First-principles data

Calculations on Al2CS (Pmc2_1) with r2SCAN meta-GGA yield a volumetric mass density of 2.67 g/cm^3, an energy relative to the most stable decomposition products of 15 meV per atom and an atomisation energy per atom of 5.14 eV per atom.